DFT results

Task: estimate the PET-OMat-S (machine-learned potential) result for MnFe2Ni2 in P4/mmm (-2.25% uniaxial strain along [001], other dimensions held).
Answer: E(ε) − E(0) 4.459 meV atom⁻¹ and tension-positive uniaxial stress -5.579 GPa

Q: What does DFT (PBE) give for a sheet of InBiSTe2?
A: The calculated minimum direct band gap is 1.001 eV.

Q: What does r2SCAN+rVV10 give for orthorhombic molybdenum trioxide (MoO$_3$) in #63 (at a pressure of 4 GPa)?
A: The calculated energy band gap is 0.31 eV.
In experiments on MoO3 (Pnma) at ambient pressure, the optical gap is 3.05 eV (approximate).

Task: estimate the PBE+D3(BJ) result for hexagonal zinc germanium nitride (ZnGeN$_2$) in #187.
Answer: average electron speed at the Fermi level 3.225 10⁵ m/s

Q: What does PET-OMAD-S (machine-learned potential) give for tetragonal ordered Ga$_{0.5}$Al$_{0.5}$P in #115 (under biaxial strain of +1.2% in the (110) plane)?
A: The E(ε) − E(0) is 2.154 meV atom⁻¹ and the average in-plane normal stress (+ tensile, − compressive) is 1.401 GPa.

Task: estimate the GFN1-xTB (tight binding) result for monoclinic ordered Ge$_{0.5}$Si$_{2.5}$N$_4$ in #6 (under biaxial strain of -1.5% in the (001) plane).
Answer: effective mass of electrons 0.83 m₀

Q: What does DFT (PBE) give for tetragonal PtPdGa$_2$ in #123 (in the PtNiGa$_2$ lattice)?
A: The lowest zone-center optical phonon frequency (negative if imaginary) is 61.48 cm^-1.

Q: What does WC give for VNb2N3 in Immm?
A: The magnetic moment per atom is 0.21 μB per atom.